Cr5O12 [Pbcn]
functional: r2SCAN+U
average volume per atom: 14 Å³/atom

Ga3InCa2P4 [P3m1]
functional: LDA
average volume per atom: 21 Å³/atom

U2O5 [Cmcm]
functional: r2SCAN+U
total magnetic moment per atom: 0.0 μB per atom

Y2CSe [R-3m]
functional: r2SCAN+rVV10
mass density: 5.57 g/cm3
E_coh per atom: 6.21 eV atom⁻¹
DOS(EF): 0.01 per eV per atom

ScNaSe2 [R-3m]
functional: an optimally tuned hybrid with spin-orbit coupling
calculated E_gap: 2.6 eV

Sr2BN2Cl [Pnma]
functional: r2SCAN+rVV10
formation energy from the elements: -1.8 eV atom⁻¹

Fe4AlGe3 [R3]
functional: r²SCAN
modulus of rigidity: 72 GPa
tensile modulus: 183 GPa

GeSiO4 [P-421m]
functional: r2SCANh
average volume per atom: 15 Å³/atom